[MACE-MPA-0 (machine-learned potential)] TiZn2Al5 intermetallic (C2/m, no. 12), +1% biaxial strain in the (010) plane (remark: doubtful): strain energy = 1.223 meV atom⁻¹, avg. in-plane stress (+ = tension) = 1.253 GPa
[PET-MAD-S 1.6+D3(BJ) (machine-learned potential)] LiLa2NbO6 (P21/c), +1% uniaxial strain along [001]: strain energy = 0.571 meV atom⁻¹, uniaxial stress (tension positive) = 1.457 GPa
[MACE-MPA-0 (machine-learned potential)] Ca3NiMnO6 (calcium nickel manganese oxide) (R-3c, no. 167), -2.4% biaxial strain in the (11-20) plane (remark: not the ground state): strain energy = 10.97 meV atom⁻¹, avg. in-plane stress (+ = tension) = -6.442 GPa
[BKS (force field)] beta-cristobalite SiO2 (I-42d), +2.4% biaxial strain in the (100) plane (remark: doubtful): strain energy = 16.66 meV atom⁻¹, avg. in-plane stress (+ = tension) = 6.562 GPa
[PBEsol] Li14P2N6O3 (P-3, no. 147), +1.2% biaxial strain in the (0001) plane: strain energy = 1.207 meV atom⁻¹, avg. in-plane stress (+ = tension) = 2.249 GPa
[PBEsol] YbScRh2Te2 (ytterbium scandium rhodium telluride) (P-4m2, no. 115), +0.5% biaxial strain in the (001) plane: strain energy = 0.550 meV atom⁻¹, avg. in-plane stress (+ = tension) = 0.937 GPa
[PET-OMAD-S (machine-learned potential)] orthorhombic MnAl6, -2.25% uniaxial strain along [001], other dimensions held: strain energy = 4.205 meV atom⁻¹, uniaxial stress (tension positive) = -4.162 GPa
[PBEsol] Cr2Hf2C3 (chromium hafnium carbide) (R3m, no. 160), +1% biaxial strain in the (10-10) plane: strain energy = 2.631 meV atom⁻¹, avg. in-plane stress (+ = tension) = 3.825 GPa
[PET-OMat-S (machine-learned potential)] FeIr6Cu intermetallic (P4/mmm, no. 123), -1.2% uniaxial strain along [110]: strain energy = 2.316 meV atom⁻¹, uniaxial stress (tension positive) = -4.713 GPa
[r²SCAN] Au2CdGeS4 (Pmn2_1, no. 31), +0.8% biaxial strain in the (100) plane: strain energy = 0.312 meV atom⁻¹, avg. in-plane stress (+ = tension) = 0.353 GPa
[PBEsol] ordered Ge0.5Si0.5O2 (C222_1, no. 20), +1% biaxial strain in the (010) plane: strain energy = 0.065 meV atom⁻¹, avg. in-plane stress (+ = tension) = 0.441 GPa
[r²SCAN] ZnTe (zinc telluride) (P6_3mc, no. 186), +1% biaxial strain in the (0001) plane: strain energy = 1.707 meV atom⁻¹, avg. in-plane stress (+ = tension) = 1.006 GPa